Simulation summary

With rev-vdW-DF2, we obtain for the decomposition of adsorbed CH3NCH2 to adsorbed CH3NCH and adsorbed H on the nitrogen-terminated (10-11) face of ε-TaN (remark: not checked against measurements) a reaction energy at infinite separation of the adsorbed species of -0.72 eV.

Calculations on the reaction Ru(dmbd)* → Ru(CH3C(CH2)C(CH2)CH2)* + H* on Ru/Si-terminated CsCl-type RuSi(110) (dmbd: 2,3-dimethylbutadiene) with r²SCAN+rVV10//rev-vdW-DF2 (remark: this method puts whole depositions too far uphill) yield a reaction energy at infinite separation of the adsorbed species of 0.43 eV.

With r²SCAN+rVV10, we obtain for the reaction Si-N + NH3 → Si-NH2 + H-N of one molecule with one Si-N bond in amorphous Si4O5N2 network (attack at Si bearing 1 O and 3 N, one 1.71 Å bond chosen as representative, leaving N attached to 3 Si with its other bonds 113° and 119° from it) (remark: this method missed its lab check on reaction energies; a learned potential made the glass; the attacked bond doesn't fully break) an E(product) − E(empty glass) − E(free molecule) of 1.68 eV.

Calculations on the reaction CH3* → CH2* + H* (decomposition of an adsorbed fragment; the group's H moves to a surface N atom that is three or more bonds from its site, and its C atom bonds to a surface Ga atom that is two bonds from its site) at two bonded surface atoms (Ga-CH3 and N-H) on otherwise bare GaN(11-20) (slab model with a 1.14 nm² lateral cell) with HSE06-D3(BJ)//r²SCAN+rVV10 (remark: not checked against measurements) yield a net energy change on reaction, ΔE of 1.60 eV and a ΔEr (product at best site found) of 0.47 eV.

With RPBE//rev-vdW-DF2, we obtain for the surface step CHCHCO* + O* → CCHCO* + OH* on the (0001) face of cobalt (remark: not checked against measurements) a reaction energy at infinite separation of the adsorbed species of 0.34 eV.

With rev-vdW-DF2, we obtain for the reaction cyclo[C(C)CCHCHCH]* → CCHCHCHCC* on Rh(211) (remark: not checked against measurements) a reaction energy at infinite separation of the adsorbed species of -0.44 eV.

Calculations on AlF* dissociation to Al* and F* on Al-terminated Al3Ti(110) with optB88-vdW//rev-vdW-DF2 (remark: this method puts whole depositions too far uphill) yield a reaction energy at infinite separation of the adsorbed species of 0.32 eV.

With r²SCAN+rVV10, we obtain for the reaction SiMe3(NEt2) → SiMe3* + NEt2* (SiMe3(NEt2) = (diethylamino)trimethylsilane) on non-crystalline Al2O3 with 7.2 surface OH groups per square nanometer (1.11 nm² of surface per supercell) (remark: not checked against measurements; one patch of a glass that a learned potential made; the slab has a lower form) an energy change from isolated reactants to adsorbed products, surface annealed of -0.98 eV.

With rev-vdW-DF2, we obtain for CH3C(O)CHCCHC(ads) → CH2C(O)CHCCHC(ads) + H(ads) on the Ir(111) surface (remark: not checked against measurements) a reaction energy at infinite separation of the adsorbed species of -0.15 eV.

Calculations on *CH3C(CH3)NCCH → *CH3C(CH2)NCCH + *H on the Co/Si-terminated CoSi(100) facet with r²SCAN+rVV10//rev-vdW-DF2 (remark: not checked against measurements; the slab's lower magnetic state isn't used) yield a reaction energy at infinite separation of the adsorbed species of -0.10 eV.

With RPBE//rev-vdW-DF2, we obtain for dissociation of adsorbed SiCl3OC(CH3)(CHC(CH3)(O)) into adsorbed SiCl2OC(CH3)(CHC(CH3)(O)) and an adsorbed Cl atom on the Ni/Si-terminated (111) surface of NiSi (remark: not checked against measurements; a lower, chelated state may have been missed; the surface itself rearranges) a reaction energy at infinite separation of the adsorbed species of -1.13 eV.

Calculations on the reaction NCH2CHN* → CH2CHN* + N* on Al/Ni-terminated NiAl(110) with optB88-vdW//rev-vdW-DF2 (remark: not checked against measurements) yield a reaction energy at infinite separation of the adsorbed species of 0.20 eV.

With optB88-vdW//rev-vdW-DF2, we obtain for SiBrCH3* → CH3* + SiBr* on Si-terminated Mo3Si(110) (remark: not checked against measurements) a reaction energy at infinite separation of the adsorbed species of 0.33 eV.

Calculations on the elementary step MoO(NH)(OH)* → MoO(OH)N* + H* on β-Mo2N(001) (Mo/N termination) with optB88-vdW//rev-vdW-DF2 (remark: this method puts whole depositions too far uphill) yield a reaction energy at infinite separation of the adsorbed species of -0.14 eV.

With ωB97M-V//r²SCAN+rVV10, we obtain for the reaction BH2* → BH* + H* (decomposition of an adsorbed fragment; the group's H moves to a surface C atom that is two bonds from its site) at two neighbouring atoms of a step's edge (C-BH2 and bare C) on stepped 4H-SiC(0001) surface with bilayer steps, H-terminated except at the reaction site (slab model with a 2.62 nm² lateral cell) (remark: not checked against measurements; other bonds change too) a net energy change on reaction, ΔE of -0.60 eV.

With r²SCAN+rVV10//rev-vdW-DF2, we obtain for SiHCl3(ads) → SiCl3(ads) + H(ads) on the Ru(0001) surface (remark: not checked against measurements) a reaction energy at infinite separation of the adsorbed species of -2.19 eV.